crystal	space group	system	functional	remark	result
CuRuW2Nb4	No. 166	-	r²SCAN	-	density of states within about 0.4 eV of the Fermi level 0.554 states/eV per atom
GaCuPdCa	No. 160	-	GGA-PBEsol	-	elastic constant C13 24.43 GPa; elastic constant C33 72.37 GPa; elastic constant C44 16.79 GPa; Poisson's ratio (Hill average) 0.298; longitudinal speed of sound in a polycrystal 4.056 km/s; transverse speed of sound in a polycrystal 2.174 km/s
Cu3NiCo	-	(11-20) surface slab, about 7 Å thick, with iridium in place of the outermost cobalt	r²SCAN	doubtful	work function 4.54 eV
Pt3RhSb8	No. 148	-	GGA-PBEsol	without LO-TO splitting	highest zone-center phonon frequency 212 cm-1
Cs2NaBiCl6	Fm-3m	O substituting for Cl, 1 in 18	TASK	-	net spin moment of the cell 1.01 μB; largest spin moment on one atom 0.361 μB
Ag3SbF12	P-1	neutral F interstitial, 32-atom cell	MS-B86bl	doubtful: a missing or small moment may come from starting with too little spin, or none	theoretical widest gap near the Fermi level 0.289 eV
CsCl-type AgLa(110)	-	8.0-Å-thick slab	r²SCAN+SOC	-	density of states within about 0.2 eV of the Fermi level 1.021 states/eV per atom
Al4NiCo3	No. 123	neutral point defect v_{Al} (next to 8 Co), 32-atom simulation cell	r²SCAN+rVV10	doubtful	net spin moment of the cell 1.078 μB
Y6NiI10	P-1	Ti substituting for Y (site 1 of 3), 1 in 12	AM05	doubtful: it includes the strain energy of another functional's geometry	substitution energy 1.96 eV
InScSr(100)	No. 129	7.4-Å-thick slab	rMS-RPBEl	-	work function 3.11 eV
InAgAuCa	No. 216	-	r²SCAN+rVV10	-	density of states within about 0.2 eV of the Fermi level 0.379 states/eV per atom; mean Fermi velocity 9.157 10⁵ m/s
Mg3ZnC4N8	R-3m	-	GGA-PBEsol	-	bulk modulus 107 GPa